Calculated properties

compound; space group; case; method; remark; result; experiment
rhombohedral BaO3Ti; R3m; biaxial ε∥ = +3%, (10-10) plane; AM05; -; calculated lowest direct band-gap energy E_dir 3.113 eV; unstrained BaO3Ti (tetragonal, P4mm): smallest direct gap 3.13 eV (single crystal, 298 K, from k^2 extrapolation, optical absorption edge)
rhombohedral HgMgO2; R-3m; under 16 GPa; HSEsol; -; calculated lowest direct band-gap energy E_dir 3.302 eV; -
rhombohedral AlAs3In4Sb2; R3m; -; r2SCAN; -; lowest optical phonon frequency at Γ (imaginary shown as negative) 28.88 cm^-1; -
rhombohedral AlO6Sc3; R-3; -; TPSSh; -; calculated bandgap 5.63 eV; -
orthorhombic GeLa2Ru; Amm2; -; HISS; -; lowest optical phonon frequency at Γ (imaginary shown as negative) 69.64 cm^-1; -
trigonal Al3As2P; P3m1; -; r2SCAN-L; -; hole effective mass (harmonic mean over directions) 0.316 m_e; -
tetragonal Pt3Si; I4/mcm; -; optPBE-vdW; -; formation energy per atom -0.43 eV atom⁻¹; Pt3Si (phase not stated): formation enthalpy -211 kJ/mol (298 K)
La4Sc2O9; P-3m1; on the lattice of La4Y2O9; HSE06; -; "average nearest-neighbor distance 2.300 angstrom; avg. NN distance at the Sc site (4 neighbors) 2.191 angstrom"; -
tetragonal MnNaSb; P4/nmm; -; HLE17; -; magnetization M 0.00 μB/atom; -
AgAsCO; P21/m; -; HSE06+D3; without LO-TO splitting; highest optical phonon frequency at Γ 2023 cm^-1; -
monoclinic Pb2S3Tl2; C2/m; biaxial ε∥ = -2%, (001) plane; HSE06; -; calculated lowest direct band-gap energy E_dir 1.409 eV; -
Ta3W2Mo; Cmmm; -; WC; -; density of states within about 0.4 eV of the Fermi energy 0.672 states/eV per atom; -
Ni4SiGe; Imma; -; MACE-MPA-0 (machine-learned potential); -; formation energy per atom -0.37 eV atom⁻¹; -
tetragonal AuFRaS; P4/nmm; -; HSE12s; -; calculated lowest direct band-gap energy E_dir 1.317 eV; -
orthorhombic BiInO7Y2; Ama2; -; HLE17; -; calculated lowest direct band-gap energy E_dir 1.739 eV; -
tetragonal NbRhTa2; P4/mmm; -; PBEsol; -; bulk modulus B 229 GPa; -
MgZr3As; Pm-3m; -; MACE-MPA-0 (machine-learned potential); -; atomic volume 25.6 A^3/atom; -
tetragonal MoNbTaW; I4/mmm; -; HSE06; -; calculated bandgap 0.00 eV; -
orthorhombic CuRu4Ti3; Pmmm; -; r2SCAN; -; formation energy per atom -0.54 eV atom⁻¹; -
trigonal NiPtSn2; P-3m1; same cell size and shape as NiPtBi2; HSE06; -; "density of states within about 0.2 eV of the Fermi energy 0.374 states/eV per atom; average band velocity magnitude at EF 10.39 10⁵ m/s"; -
TeZn; -; applied [110]–[001] shear of +0.75%; WC; -; "E(ε) − E(0) 0.159 meV/atom; shear component of the stress tensor 0.241 GPa"; -
rhombohedral Cl6CsLi2Rh; R-3; -; PBEsol+DMFT; -; "largest long-lived d-shell local moment in the paramagnetic state 0.040 μ_B; largest instantaneous d-shell magnetic moment 1.081 μ_B"; -
tetragonal AgPtZr; I4mm; -; HSE06; -; lowest optical phonon frequency at Γ (imaginary shown as negative) 114.8 cm^-1; -
monoclinic Al3InS2Si2; C2; -; r2SCAN; -; "average distance between Al and its 4 nearest neighbours 2.414 angstrom; average distance between In and its 4 nearest neighbours 2.616 angstrom"; -
trigonal Hf2S6Sn; P-3m1; under 0.5 GPa; r2SCAN+D3(BJ); -; calculated lowest direct band-gap energy E_dir 2.061 eV; -
monoclinic As2Cr; C2/m; -; HSEsol; -; calculated bandgap 0.00 eV; -
tetragonal CaMgZn; I4mm; -; HSE06; doubtful: it relaxed to a cell whose proportions differ from the given one's by over 8%; "density of states within about 0.2 eV of the Fermi energy 0.342 states/eV per atom; average band velocity magnitude at EF 9.148 10⁵ m/s"; -
Mg3SeTe2; I-4m2; -; PBEsol; -; formation energy per atom -0.94 eV atom⁻¹; -
rhombohedral At2Cd; R-3m; under 2 GPa; PET-MAD-S 1.6+D3(BJ) (machine-learned potential); -; atomic volume 34.7 A^3/atom; -
orthorhombic Ge2SSe2Sn2Te; Pmm2; -; PBEsol; -; formation energy per atom -0.26 eV atom⁻¹; -
tetragonal Cd2RuTa3; P4/mmm; -; PBEsol; -; "density of states within about 0.2 eV of the Fermi energy 0.841 states/eV per atom; VRH shear modulus G 62.27 GPa; modulus of elasticity (Hill average) 165.8 GPa; elastic stiffness coefficient c11 284.2 GPa; elastic stiffness coefficient c12 95.36 GPa; elastic stiffness coefficient c13 129.5 GPa"; -
cubic SnZn2; Fm-3m; -; r2SCAN; -; "density ρ 6.457 g/cm³; average nearest-neighbor distance 2.752 angstrom; lattice constant a 6.355 angstrom; avg. NN distance at the Sn site (8 neighbors) 2.752 angstrom"; -